Calculations on ZrTaGe2 (space group No. 25) with MS2 yield a density of states within about 0.2 eV of the Fermi level of 0.443 states/eV per atom and a mean Fermi velocity of 5.959 10⁵ m/s. Calculations on fluorite-type CoSi$_{2}$ (space group Fm-3m) with SCAN yield a density of states within about 0.2 eV of the Fermi level of 0.319 states/eV per atom, a mean Fermi velocity of 7.975 10⁵ m/s, a shear modulus (Hill average) of 63.02 GPa, a Young's modulus (Hill average) of 170.8 GPa, an elastic constant C11 of 253.9 GPa and an elastic constant C12 of 167.5 GPa. Experiment gives CoSi2 (Fm-3m) a Young's modulus of 160 GPa, a C11 of 225 GPa (single crystal, 298 K, ultrasonic) and a C12 of 138 GPa (single crystal, 298 K, ultrasonic). Calculations on monoclinic RuBi$_{2}$FeO$_{6}$ (space group C2/m) with DFT (PBE) yield a density of states within about 0.2 eV of the Fermi level of 0.552 states/eV per atom, a spin polarisation near the Fermi level of -43.88 % and a largest spin moment on one atom of 2.966 μB. Calculations on orthorhombic Si$_{5}$C$_{3}$Ge$_{2}$ (space group Imm2) (pressure: 1.5 GPa) with GFN1-xTB (tight binding) (remark: doubtful: it relaxed to a cell whose proportions differ from the given one's by over 8%) yield a density of states within about 0.2 eV of the Fermi level of 0.249 states/eV per atom. Calculations on rhombohedral AgInTe$_{2}$ (space group R-3m) with r2SCAN+D4 yield a density of states within about 0.2 eV of the Fermi level of 0.460 states/eV per atom, a mean Fermi velocity of 5.762 10⁵ m/s and an energy relative to the I-42d structure of 86.73 meV/atom. With WC, we obtain for CaNi2P2 (space group I4/mmm) a density of states within about 0.2 eV of the Fermi level of 0.427 states/eV per atom. Calculations on monoclinic InBNSb (space group Cm) with optB88-vdW yield a density of states within about 0.2 eV of the Fermi level of 0.352 states/eV per atom and a mean Fermi velocity of 6.458 10⁵ m/s. With DFT (PBEsol), we obtain for A15 Nb$_{3}$Pt (pressure: 2 GPa) a density of states within about 0.2 eV of the Fermi level of 1.196 states/eV per atom. Calculations on AgAuB2C2 (space group P-3m1) with DFT (LDA) yield a density of states within about 0.2 eV of the Fermi level of 0.246 states/eV per atom. Calculations on PbGeH8 (space group Amm2) (on the lattice of PbSnH8) with rev-vdW-DF2 yield a density of states within about 0.2 eV of the Fermi level of 0.196 states/eV per atom. Calculations on NbWC (space group P3m1) (+0.5% uniaxial strain along [11-20]) with DFT (PBE) yield a density of states within about 0.2 eV of the Fermi level of 0.358 states/eV per atom and a mean Fermi velocity of 6.311 10⁵ m/s. Calculations on rock-salt GeC (space group Fm-3m) with DFT (PBEsol) yield a density of states within about 0.2 eV of the Fermi level of 0.415 states/eV per atom, a mean Fermi velocity of 6.969 10⁵ m/s, a shear modulus (Hill average) of 117.0 GPa, a Young's modulus (Hill average) of 288.9 GPa, an elastic constant C11 of 305.6 GPa and an elastic constant C12 of 119.0 GPa.